HSE06 with spin–orbit coupling predicts that electrons in TaSbF10 [P-1] has a Seebeck coefficient (1e+18 cm⁻³ doping, 900 K) of -661 μV K⁻¹, a Seebeck coefficient (1e+19 cm⁻³ doping, 900 K) of -463 μV K⁻¹, a Seebeck coefficient (1e+20 cm⁻³ doping, 900 K) of -268 μV K⁻¹ and a Seebeck coefficient (1e+21 cm⁻³ doping, 900 K) of -90 μV K⁻¹. r²SCAN with spin–orbit coupling gives holes in In2S [P31m] (remark: The undoped crystal's own electrons and holes change the coefficient by 10 μV/K or more up to 10²⁰ per cm³ at 300 K, up to 10²⁰ at 600 K and up to 10²¹ at 900 K, and the second set's often at heavier doping and lower temperature too. Those values hang on the overlap, and on giving electrons and holes the same relaxation time. r2SCAN can close a real gap. HSE06 gives these bands no gap) a Seebeck coefficient (1e+18 cm⁻³ doping, 900 K) of 44 μV K⁻¹, a Seebeck coefficient (1e+19 cm⁻³ doping, 900 K) of 45 μV K⁻¹, a Seebeck coefficient (1e+20 cm⁻³ doping, 900 K) of 56 μV K⁻¹ and a Seebeck coefficient (1e+21 cm⁻³ doping, 900 K) of 75 μV K⁻¹. r²SCAN+U predicts that SrCoTeO5 [C2/c] (remark: has imaginary modes) has a minimum phonon frequency (negative if imaginary) of -18 cm⁻¹ and a maximum phonon frequency of 786 cm⁻¹. r²SCAN+U predicts that Sr2CoWO6 [P21/c] has a slope of ω(P) for the highest-energy phonon of 5.3 cm-1/GPa, a mode gamma of the highest-energy phonon of 0.95, a γ_min for phonon modes with ω ≥ 50 cm-1 of -0.5 and a bulk modulus of elasticity of 149 GPa.